| Formula | Symmetry | Functional | Remark | Mixing energy relative to GeSe2O6 and SiSe2O6 in the P21/c structure [meV atom⁻¹] |
|---|---|---|---|---|
| triclinic SiGeSe4O12 | P-1 | DFT-HSE06 | doubtful: it includes the strain energy of another functional's geometry | 1.429 |